WTa₂CP in Cmcm was studied in r²SCAN, where its incompressibility equals 271 GPa.